Re9Al8Si10 [I4mm], temperature: 1600 by PET-MAD → maximum minus minimum axial CTE (300–1600 K, uMLIP MD) 1.2 10⁻⁶/K
HoRh2P2 [I4/mmm, #139], temperature: 1600 by PET-OMat → maximum minus minimum axial CTE (300–1600 K, uMLIP MD) 15.1 10⁻⁶/K
Ti11Mo5N15 [P4mm, #99], temperature: 1600 by PET-MAD → maximum minus minimum axial CTE (300–1600 K, uMLIP MD) 2.1 10⁻⁶/K
Sc6(CN2)3N4 [C2/m, #12], temperature: 1600 by PET-MAD → maximum minus minimum axial CTE (300–1600 K, uMLIP MD) 8.3 10⁻⁶/K